DFT (LDA) predicts that Hf₀.₅Zr₀.₅O₂ + 6.25 at.% Y (cation basis), orthorhombic Pbca, antipolar, with 1.56% of O sites empty to balance the dopant charge (polar-phase (001) in-plane lattice, ε∥ = 0%, this phase in its lowest-energy epitaxial orientation, single quasirandom Hf₁₅Zr₁₅Y₂O₆₃ supercell) (remark: not checked against measurements) has a shortest edge of the pseudocubic cell of 5.012 Å, a middle edge of the pseudocubic cell of 5.032 Å and a longest edge of the pseudocubic cell of 5.207 Å.
ωB97M-V//ωB97X-D3(BJ) gives the gas-phase reaction Hf(N(CH3)2)3Cp + HOSiH2OSiH2OH → Hf(OSiH2OSiH2OH)(N(CH3)2)2Cp + HN(CH3)2 (second reactant: a molecular model of a pair of neighbouring silanols; surface modeled: silica) a Eckart tunneling factor at the highest transition state (100 °C) of 1, a Eckart tunneling factor at the highest transition state (200 °C) of 1, a Eckart tunneling factor at the highest transition state (300 °C) of 1 and a Eckart tunneling factor at the highest transition state (400 °C) of 1.
B3LYP-D4/C-PCM with no outer waters predicts that aqueous [VF4(H2O)2] (octahedral, doublet) has a shortest bond length from V to F of 1.769 Å, a longest bond length from V to F of 1.797 Å and a bond length from V to water of 2.148 Å.
ωB97M-V//ωB97X-D3(BJ) gives the gas-phase ion-pair formation e⁻ + AsH2(SMe) → AsH2⁺ + SMe⁻ + e⁻ (remark: not checked against measurements) a thermochemical threshold energy at 0 K of 9.94 eV.